trigonal SnHfS4 (P-3m1, #164) was studied in optB88-vdW, where its c33 equals 36.95 GPa and its c44 equals 10.27 GPa.